amorphous HfO2 with 6.7 F per nm², intact adsorbed Cl2, coverage 0.84 per nm² | r2SCAN on r2SCAN+rVV10 geometries (remark: one small patch, and a learned potential made the glass; the surface is metastable, as it has a lower form) | adsorbate-induced vacuum level shift relative to the adsorbate-free surface: -0.11 eV
(0001)-oriented β-Si$_{3}$N$_{4}$ with surface concentrations of 6.0 × 10¹⁴ OH/cm² and 6.0 × 10¹⁴ NH/cm², reacted Ti(NMe2)4 (turned into C8H25N4Ti (with H from the slab, on O)), adsorbed at an areal density of 0.67/nm² | r2SCAN on r2SCAN+rVV10 geometries (remark: the surface is metastable, as it has a lower form; other products may be lower) | adsorbate-induced vacuum level shift relative to the adsorbate-free surface: -0.81 eV
hydroxylated α-Al$_{2}$O$_{3}$(0001) termination with 15.3 μ-OH/nm², adsorbed product of the step O-H* + O-AlBr2* → (O)2AlBr* + HBr (earlier: AlBr3 monomer binds at O-H and loses Br as HBr), adsorbed at an areal density of 0.73/nm² | r2SCAN on r2SCAN+rVV10 geometries (remark: the product may have lower forms) | adsorbate-induced vacuum level shift relative to the adsorbate-free surface: 0.99 eV
chlorinated rutile TiO2(110), with 2.6 terminal Cl and 2.6 bridging Cl per nm², reacted HBr (split into Br (on Ti) and H (on O)), coverage 0.87 per nm² | r2SCAN on r2SCAN+rVV10 geometries (remark: other products may be lower) | adsorbate-induced vacuum level shift relative to the adsorbate-free surface: -0.02 eV
α-cristobalite SiO2(101) with 2.4 OSiMe3 and 2.4 OH per nm², intact adsorbed Mo(NtBu)2(NMe2)2, coverage 0.61 per nm² | r2SCAN on r2SCAN+rVV10 geometries (remark: one of several forms of this termination) | adsorbate-induced vacuum level shift relative to the adsorbate-free surface: 0.02 eV
clean InP(110), intact adsorbed H2O, adsorbed at an areal density of 0.68/nm² | r2SCAN on r2SCAN+rVV10 geometries | adsorbate-induced vacuum level shift relative to the adsorbate-free surface: -0.06 eV